DFT results

Mg₃Au₄Ge (R3̄m) was studied in r2SCAN, where its 450 nm reflectance equals 80 %, its 550 nm reflectance equals 78 %, its 633 nm reflectance equals 76 % and its 650 nm reflectance equals 76 %.
Within r2SCAN, MoFeAs (Pnma) is found to have a number of 4d electrons per molybdenum atom in filled states of 5.5, an occupied Mo 4d band center relative to the Fermi level of -2.76 eV, a number of 3d electrons per iron atom in filled states of 6.9, an occupied Fe 3d band center relative to the Fermi level of -2.31 eV, a number of 4s electrons per arsenic atom in filled states of 1.5 and an occupied As 4s band center relative to the Fermi level of -13.02 eV.